Relaxed structures from a DFT study of the reaction NH2* → NH* + H* (ligand's decomposition on a metal; following NH3 → NH2* + H) on bare Ir(111)

They can include metastable forms and reference structures, such as a clean host or a free molecule. Learned potentials proposed many of the starting structures, and made any amorphous part.

A slab (H2Ir64N), relaxed in r2SCAN+rVV10 with the first 32 atoms held:
67
Lattice="10.8437 0 0 -5.4218 9.3909 0 0 0 22.5" pbc="T T F"
Ir 0 1.565 6
Ir 2.711 1.565 6
Ir 5.422 1.565 6
Ir 8.133 1.565 6
Ir -1.356 3.913 6
Ir 1.356 3.913 6
Ir 4.066 3.913 6
Ir 6.777 3.913 6
Ir -2.711 6.261 6
Ir 0 6.261 6
Ir 2.711 6.261 6
Ir 5.422 6.261 6
Ir -4.066 8.608 6
Ir -1.356 8.608 6
Ir 1.356 8.608 6
Ir 4.066 8.608 6
Ir 1.356 0.783 8.214
Ir 4.066 0.783 8.214
Ir 6.777 0.783 8.214
Ir 9.488 0.783 8.214
Ir 0 3.13 8.214
Ir 2.711 3.13 8.214
Ir 5.422 3.13 8.214
Ir 8.133 3.13 8.214
Ir -1.356 5.478 8.214
Ir 1.356 5.478 8.214
Ir 4.066 5.478 8.214
Ir 6.777 5.478 8.214
Ir -2.711 7.826 8.214
Ir 0 7.826 8.214
Ir 2.711 7.826 8.214
Ir 5.422 7.826 8.214
Ir 0.007 0.008 10.388
Ir 2.716 0.005 10.4
Ir 8.131 0 10.39
Ir -1.356 2.347 10.385
Ir 6.772 2.348 10.389
Ir 1.353 2.372 10.423
Ir 4.063 2.353 10.394
Ir -2.714 4.701 10.385
Ir -0.001 4.697 10.395
Ir 2.702 4.695 10.399
Ir 5.419 4.698 10.389
Ir -1.336 7.033 10.422
Ir 1.348 7.039 10.399
Ir 4.065 7.046 10.377
Ir -4.058 7.05 10.388
Ir 0 9.389 10.395
Ir -1.421 3.875 12.541
Ir 2.777 6.298 12.534
Ir -0.004 1.557 12.569
Ir 2.712 1.575 12.571
Ir 5.42 1.564 12.572
Ir 8.127 1.552 12.567
Ir 4.078 3.91 12.572
Ir 6.763 3.914 12.567
Ir -2.719 6.262 12.567
Ir 5.435 6.267 12.564
Ir -4.064 8.608 12.569
Ir -1.346 8.604 12.572
Ir 1.36 8.618 12.572
Ir 4.079 8.615 12.565
Ir 1.337 3.921 12.67
Ir -0.004 6.238 12.669
N 0.708 5.105 14.269
H 1.431 5.524 14.846
H -0.007 4.69 14.858

A slab (H2Ir64N), relaxed in r2SCAN+rVV10 with the first 32 atoms held:
67
Lattice="10.8437 0 0 -5.4218 9.3909 0 0 0 22.5" pbc="T T F"
Ir 0 1.565 6
Ir 2.711 1.565 6
Ir 5.422 1.565 6
Ir 8.133 1.565 6
Ir -1.355 3.913 6
Ir 1.355 3.913 6
Ir 4.066 3.913 6
Ir 6.777 3.913 6
Ir -2.711 6.261 6
Ir 0 6.261 6
Ir 2.711 6.261 6
Ir 5.422 6.261 6
Ir -4.066 8.608 6
Ir -1.355 8.608 6
Ir 1.355 8.608 6
Ir 4.066 8.608 6
Ir 1.355 0.783 8.213
Ir 4.066 0.783 8.213
Ir 6.777 0.783 8.213
Ir 9.488 0.783 8.213
Ir 0 3.13 8.213
Ir 2.711 3.13 8.213
Ir 5.422 3.13 8.213
Ir 8.133 3.13 8.213
Ir -1.356 5.478 8.213
Ir 1.355 5.478 8.213
Ir 4.066 5.478 8.213
Ir 6.777 5.478 8.213
Ir -2.711 7.826 8.213
Ir 0 7.826 8.213
Ir 2.711 7.826 8.213
Ir 5.422 7.826 8.213
Ir 2.707 0.001 10.389
Ir 5.419 0.004 10.388
Ir 8.131 0.001 10.39
Ir 10.841 0 10.377
Ir 4.06 2.348 10.394
Ir 6.778 2.348 10.395
Ir -1.355 2.356 10.399
Ir 1.351 2.356 10.399
Ir -2.693 4.684 10.422
Ir -0.002 4.695 10.395
Ir 2.689 4.685 10.422
Ir 5.42 4.689 10.399
Ir -1.362 7.043 10.385
Ir 1.356 7.044 10.384
Ir 4.063 7.033 10.388
Ir 6.776 7.033 10.388
Ir 0 1.489 12.534
Ir -0.001 6.335 12.541
Ir 2.719 1.557 12.572
Ir 5.422 1.566 12.571
Ir 8.126 1.557 12.571
Ir 4.059 3.907 12.571
Ir 6.785 3.907 12.572
Ir -2.716 6.267 12.567
Ir 2.717 6.268 12.567
Ir 5.424 6.259 12.569
Ir -4.065 8.594 12.565
Ir -1.363 8.62 12.566
Ir 1.364 8.62 12.567
Ir 4.067 8.593 12.564
Ir -1.338 3.927 12.669
Ir 1.34 3.925 12.671
N 0 3.878 14.27
H -0.001 3.042 14.846
H 0.002 4.705 14.858

A slab (H2Ir64N), relaxed in r2SCAN+rVV10 with the first 32 atoms held:
67
Lattice="10.8437 0 0 -5.4218 9.3909 0 0 0 22.5" pbc="T T F"
Ir 0 1.565 6
Ir 2.711 1.565 6
Ir 5.422 1.565 6
Ir 8.133 1.565 6
Ir -1.355 3.913 6
Ir 1.355 3.913 6
Ir 4.066 3.913 6
Ir 6.777 3.913 6
Ir -2.711 6.261 6
Ir 0 6.261 6
Ir 2.711 6.261 6
Ir 5.422 6.261 6
Ir -4.066 8.608 6
Ir -1.355 8.608 6
Ir 1.355 8.608 6
Ir 4.066 8.608 6
Ir 1.355 0.783 8.213
Ir 4.066 0.783 8.213
Ir 6.777 0.783 8.213
Ir 9.488 0.783 8.213
Ir 0 3.13 8.213
Ir 2.711 3.13 8.213
Ir 5.422 3.13 8.213
Ir 8.133 3.13 8.213
Ir -1.356 5.478 8.213
Ir 1.355 5.478 8.213
Ir 4.066 5.478 8.213
Ir 6.777 5.478 8.213
Ir -2.711 7.826 8.213
Ir 0 7.826 8.213
Ir 2.711 7.826 8.213
Ir 5.422 7.826 8.213
Ir -0.002 0.01 10.379
Ir 2.712 0.003 10.391
Ir 5.419 0.006 10.386
Ir 8.128 0.004 10.393
Ir -1.356 2.359 10.397
Ir 1.35 2.358 10.398
Ir 4.067 2.35 10.39
Ir 6.772 2.351 10.39
Ir -2.708 4.695 10.399
Ir 0 4.695 10.365
Ir 2.704 4.695 10.399
Ir 5.421 4.692 10.395
Ir -4.064 7.041 10.381
Ir -1.351 7.034 10.399
Ir 1.347 7.036 10.397
Ir 4.059 7.04 10.382
Ir 0 1.516 12.561
Ir 5.421 1.529 12.597
Ir 2.701 1.558 12.567
Ir 8.145 1.557 12.569
Ir 4.037 3.922 12.59
Ir 6.808 3.925 12.594
Ir -2.751 6.286 12.56
Ir 2.753 6.286 12.561
Ir 5.424 6.281 12.564
Ir -4.068 8.606 12.562
Ir -1.352 8.608 12.566
Ir 1.353 8.608 12.566
Ir 4.071 8.606 12.562
Ir -1.391 3.89 12.66
Ir 1.39 3.892 12.66
Ir 0.001 6.305 12.659
H 5.433 3.115 13.6
N -0.001 4.697 13.854
H -0.004 4.694 14.871

A slab (H2Ir64N), relaxed in r2SCAN+rVV10 with the first 32 atoms held:
67
Lattice="10.8437 0 0 -5.4218 9.3909 0 0 0 22.5" pbc="T T F"
Ir 0 1.565 6
Ir 2.711 1.565 6
Ir 5.422 1.565 6
Ir 8.133 1.565 6
Ir -1.355 3.913 6
Ir 1.355 3.913 6
Ir 4.066 3.913 6
Ir 6.777 3.913 6
Ir -2.711 6.261 6
Ir 0 6.261 6
Ir 2.711 6.261 6
Ir 5.422 6.261 6
Ir -4.066 8.608 6
Ir -1.355 8.608 6
Ir 1.355 8.608 6
Ir 4.066 8.608 6
Ir 1.355 0.783 8.213
Ir 4.066 0.783 8.213
Ir 6.777 0.783 8.213
Ir 9.488 0.783 8.213
Ir 0 3.13 8.213
Ir 2.711 3.13 8.213
Ir 5.422 3.13 8.213
Ir 8.133 3.13 8.213
Ir -1.356 5.478 8.213
Ir 1.355 5.478 8.213
Ir 4.066 5.478 8.213
Ir 6.777 5.478 8.213
Ir -2.711 7.826 8.213
Ir 0 7.826 8.213
Ir 2.711 7.826 8.213
Ir 5.422 7.826 8.213
Ir -0.002 0.01 10.381
Ir 2.713 0.009 10.396
Ir 5.418 0.008 10.39
Ir 8.129 0.002 10.393
Ir -1.354 2.36 10.397
Ir 1.352 2.361 10.399
Ir 4.063 2.358 10.397
Ir 6.771 2.352 10.386
Ir -2.709 4.696 10.403
Ir 0.005 4.695 10.367
Ir 2.705 4.691 10.414
Ir 5.413 4.69 10.4
Ir -1.352 7.035 10.399
Ir 1.351 7.031 10.399
Ir 4.057 7.036 10.383
Ir 6.776 7.038 10.385
Ir -0.001 1.517 12.562
Ir 2.71 1.561 12.566
Ir 5.428 1.558 12.567
Ir 8.131 1.566 12.566
Ir 6.788 3.907 12.568
Ir -2.75 6.286 12.563
Ir 2.752 6.296 12.563
Ir 5.427 6.276 12.563
Ir -4.067 8.607 12.564
Ir -1.351 8.608 12.568
Ir 1.35 8.609 12.568
Ir 4.071 8.609 12.562
Ir -1.395 3.892 12.661
Ir 1.376 3.892 12.654
Ir 4.071 3.908 12.654
Ir -0.002 6.307 12.664
N -0.005 4.701 13.859
H 4.095 3.917 14.24
H -0.007 4.701 14.875

A slab (H2Ir64N), relaxed in r2SCAN+rVV10 with the first 32 atoms held:
67
Lattice="10.8437 0 0 -5.4218 9.3909 0 0 0 22.5" pbc="T T F"
Ir 0 1.565 6
Ir 2.711 1.565 6
Ir 5.422 1.565 6
Ir 8.133 1.565 6
Ir -1.355 3.913 6
Ir 1.355 3.913 6
Ir 4.066 3.913 6
Ir 6.777 3.913 6
Ir -2.711 6.261 6
Ir 0 6.261 6
Ir 2.711 6.261 6
Ir 5.422 6.261 6
Ir -4.066 8.608 6
Ir -1.355 8.608 6
Ir 1.355 8.608 6
Ir 4.066 8.608 6
Ir 1.355 0.783 8.213
Ir 4.066 0.783 8.213
Ir 6.777 0.783 8.213
Ir 9.488 0.783 8.213
Ir 0 3.13 8.213
Ir 2.711 3.13 8.213
Ir 5.422 3.13 8.213
Ir 8.133 3.13 8.213
Ir -1.356 5.478 8.213
Ir 1.355 5.478 8.213
Ir 4.066 5.478 8.213
Ir 6.777 5.478 8.213
Ir -2.711 7.826 8.213
Ir 0 7.826 8.213
Ir 2.711 7.826 8.213
Ir 5.422 7.826 8.213
Ir -0.002 0.011 10.381
Ir 2.712 0.008 10.393
Ir 5.419 0.003 10.386
Ir 8.129 0.002 10.39
Ir 6.773 2.349 10.386
Ir -1.352 2.359 10.398
Ir 1.352 2.361 10.407
Ir 4.06 2.351 10.391
Ir -2.703 4.696 10.399
Ir 0.003 4.693 10.369
Ir 2.697 4.692 10.407
Ir 5.416 4.691 10.393
Ir -4.062 7.041 10.381
Ir -1.352 7.035 10.4
Ir 1.347 7.034 10.397
Ir 4.056 7.04 10.381
Ir -0.016 1.507 12.562
Ir 2.719 1.532 12.592
Ir 5.438 1.556 12.57
Ir 8.129 1.569 12.567
Ir 4.099 3.922 12.59
Ir 6.777 3.908 12.567
Ir -2.754 6.286 12.56
Ir 2.754 6.303 12.562
Ir 5.422 6.265 12.562
Ir -4.071 8.606 12.562
Ir -1.352 8.612 12.567
Ir 1.35 8.608 12.567
Ir 4.07 8.606 12.562
Ir -1.394 3.895 12.662
Ir 1.349 3.917 12.672
Ir -0.004 6.302 12.661
H 2.698 3.13 13.652
N -0.044 4.721 13.887
H -0.063 4.731 14.903

A slab (H2Ir64N), relaxed in r2SCAN+rVV10 with the first 32 atoms held:
67
Lattice="10.8437 0 0 -5.4218 9.3909 0 0 0 22.5" pbc="T T F"
Ir 0 1.565 6
Ir 2.711 1.565 6
Ir 5.422 1.565 6
Ir 8.133 1.565 6
Ir -1.356 3.913 6
Ir 1.356 3.913 6
Ir 4.066 3.913 6
Ir 6.777 3.913 6
Ir -2.711 6.261 6
Ir 0 6.261 6
Ir 2.711 6.261 6
Ir 5.422 6.261 6
Ir -4.066 8.608 6
Ir -1.356 8.608 6
Ir 1.356 8.608 6
Ir 4.066 8.608 6
Ir 1.356 0.783 8.214
Ir 4.066 0.783 8.214
Ir 6.777 0.783 8.214
Ir 9.488 0.783 8.214
Ir 0 3.13 8.214
Ir 2.711 3.13 8.214
Ir 5.422 3.13 8.214
Ir 8.133 3.13 8.214
Ir -1.356 5.478 8.214
Ir 1.356 5.478 8.214
Ir 4.066 5.478 8.214
Ir 6.777 5.478 8.214
Ir -2.711 7.826 8.214
Ir 0 7.826 8.214
Ir 2.711 7.826 8.214
Ir 5.422 7.826 8.214
Ir -0.006 0.015 10.406
Ir 2.705 0.002 10.39
Ir 5.422 0.001 10.384
Ir 8.135 0.005 10.395
Ir 1.346 2.349 10.392
Ir 4.062 2.349 10.39
Ir 6.782 2.346 10.391
Ir -1.355 2.352 10.394
Ir -2.705 4.691 10.396
Ir -0.003 4.69 10.387
Ir 2.699 4.691 10.396
Ir 5.419 4.698 10.391
Ir -1.356 7.04 10.389
Ir 1.352 7.043 10.391
Ir 4.066 7.049 10.391
Ir 6.772 7.045 10.39
Ir 2.762 1.533 12.57
Ir 5.42 1.571 12.565
Ir 8.061 1.55 12.592
Ir 4.057 3.912 12.561
Ir 6.787 3.915 12.562
Ir 2.709 6.25 12.561
Ir -2.709 6.25 12.562
Ir -0.001 6.311 12.568
Ir 5.427 6.254 12.566
Ir -4.054 8.604 12.565
Ir -1.36 8.604 12.566
Ir 1.345 8.598 12.568
Ir 4.07 8.573 12.589
Ir 0.037 1.545 12.699
Ir -1.386 3.943 12.663
Ir 1.395 3.935 12.663
H 9.492 0.725 13.63
N 0.009 3.178 13.884
H -0.001 3.188 14.899
